DFT results

With r2SCAN+rVV10//rev-vdW-DF2, we obtain for the splitting of surface-bound MoOCl4 into adsorbed MoCl4 and one oxygen adatom on the silicon-terminated (112) face of tetragonal MoSi2 precovered with 7.3 hydrogen atoms per square nanometer (A = 1.24 nm²) (remark: the same calculation in rev-vdW-DF2 missed its lab check on clean surfaces' barriers; the barrier may be too high, as the path starts above the reactants' lowest state; the surface itself rearranges; the layer rearranges into a higher form than its reference, and a lower one may exist; any barrier to entering the layer is left out) a transition-state energy referenced to the vapour-phase reactant of -1.54 eV.
With HISS, we obtain for Cl at the O position (ClO) in cubic copper oxide Cu2O (space group Pn-3m) (total magnetic moment 1 μB for q = 0 and 0 μB for q = -1, metastable configuration at q = 0) (remark: it has rearranged away from the named sites; one charge is never the lowest (negative U); one vibration describes it poorly; such values missed their lab check) a Huang–Rhys factor in charge state 0, starting from the geometry of charge state -1 of 41, a 1D effective phonon energy ħΩ, charge 0, 0/-1 CCD of 9 meV, a Huang–Rhys factor in charge state -1, starting from the geometry of charge state 0 of 39, a 1D effective phonon energy ħΩ, charge -1, 0/-1 CCD of 7 meV, a luminescence band width at 0 K for capture of an electron by the defect with charge 0 of 0.14 eV and an emission linewidth at 0 K for hole capture by the -1 charge state of 0.14 eV.
With DFT-r2SCAN, we obtain for P substituting for Al at the Σ5 (210)[001] symmetric tilt grain boundary in CsCl-type NiAl (substituting for Al 2.1 Å from the boundary plane, one solute atom per 0.73 nm²) (remark: not checked against measurements) a solute segregation energy, referenced to a substitutional site in bulk NiAl (negative values favour segregation) of -0.61 eV.
Calculations on an O atom (bonded to 2 In and 1 Ga; to 3 In and 1 Ga without the defect; 3.08 Å from the defect) at an O vacancy holding one H (charge +1; as H on metal; the missing O was bonded to 1 In, 2 Ga and 1 Zn; nearest metals Ga at 1.8 Å, Zn at 1.8 Å, In at 2.2 Å, Ga at 2.9 Å and In at 3.7 Å) in amorphous In-Ga-Zn oxide (In:Ga:Zn = 2:1:1) with DFT-r2SCAN (remark: not checked against measurements; a learned potential made the glass; without the cell's charged background, about 0.2 eV higher per unit of positive charge; with the core hole its sign may differ) yield an O 1s BE shift (initial state only) vs. mean O BE of the defect-free film of 0.02 eV and an initial-state oxygen 1s core-electron binding energy minus that of the same atom without the defect of -0.11 eV.